Task: estimate the DFT-PBE result for Au2AlPbO4 in P-6m2 (+2% biaxial strain in the (0001) plane).
Answer: calculated band gap E_g 0.00 eV

Q: What does HSE06@PBE give for TaAgS3 in R3c, #161?
A: The calculated band gap E_g is 1.53 eV.

Q: What does WC give for Ag7Pd in Pmm2, #25?
A: The calculated band gap E_g is 0.00 eV.

Experimentally, unstrained CdS (sphalerite, F-43m) has a band gap of 2.42 eV (298 K).
Q: What does hybrid DFT (HSE06) give for zinc-blende cadmium sulfide in F-43m, #216 (-1% uniaxial strain parallel to [111])?
A: The calculated band gap E_g is 1.73 eV.

Q: What does HSE06@PBE give for CaCd2ZnO4 in Pm (+3.6% shear strain between [010] and [001])?
A: The calculated band gap E_g is 2.00 eV.

Q: What does GW (G0W0 from PBE) give for InAl3N4 in P3m1 (at 10 GPa)?
A: The calculated band gap E_g is 2.75 eV.

Q: What does hybrid DFT (HSE06) give for a two-dimensional (2D) nanosheet of MoSSe?
A: The calculated band gap E_g is 2.19 eV.

Experimentally, AgI (phase not stated) has a band gap of 2.9 eV (298 K, direct).
Task: estimate the PBE0@PBE result for rock-salt silver iodide.
Answer: calculated band gap E_g 2.51 eV